First-principles data

compound; symmetry; functional; calculated smallest direct gap [eV]
In2PAs; P3m1; HSE06@PBE; 0.910